Simulation summary

formula & system & functional & mean interatomic distance from Mo to the ligand's alcoholic O [Å] & average Mo–O bond distance for coordinated carboxy groups [Å] & average molybdenum–oxo bond length [Å] & d_avg(Mo–OH) [Å] & average Mo–Ow bond distance [Å] & number of hydrogen bonds donated to outer-sphere water molecules \\
\hline
aqueous [MoO(C4H4O6)(OH)(H2O)2] complex & octahedral, doublet, ligand bound by 1 alcohol O and 1 carboxyl O, protonated at alcohol O and carboxyl O; ligand, in any protonation state: L-tartrate & B3LYP-D4/C-PCM with 12 explicit outer waters & 2.001 & 2.042 & 1.684 & 1.956 & 2.253 & 5 \\